Calculated properties

compound	symmetry	system	functional	remark	result
BiSbTe$_3$	R3m, rhombohedral	nanosheet, 1 monolayer	PBE+D3(BJ)	doubtful	ionization energy 5.10 eV
Sn$_2$NBr	Pmn2$_1$, orthorhombic	nanosheet, 2 monolayers	SCAN	-	ionization energy 5.45 eV
Sn3GeSi2	Imm2	(010) surface, 4.3 Å film, hydrogen-capped	GGA-PBE	-	surface energy relative to the bulk and H2 molecules 0.313 J/m²
SnPb$_5$O$_8$	P4$_2$2$_1$2, tetragonal	-	r²SCAN	-	hole mass (harmonic mean over directions) 1.265 m_e; shear modulus (Hill average) 12.33 GPa; Young's modulus (Hill average) 34.32 GPa; highest zone-centre vibration of the computed cell 588.8 cm⁻¹; energy of mixing from Pb3O4 and Sn3O4 in the P42/mbc structure -117.0 meV/atom; Poisson's ratio (Hill average) 0.391